Within rev-vdW-DF2, Sn2BiTaO6 (Pmm2) is found to have a theoretical density of 7.250 g/cm³, a mean NN distance of 2.071 Å, a lattice parameter a of 3.888 Å, a b-axis lattice constant of 7.978 Å, a cell parameter along the c axis of 5.342 Å and a Sn-site bond length averaged over the 6 nearest neighbours of 2.549 Å.